DFT results

## PdCu2Au2Zn2 (C2/m, #12)
DFT-r2SCAN results
modulus of rigidity: 31.7 GPa
Young modulus: 88.6 GPa
Poisson ratio: 0.40
volumetric mass density: 12.5 g/cc
K: 146 GPa
A_U: 2.0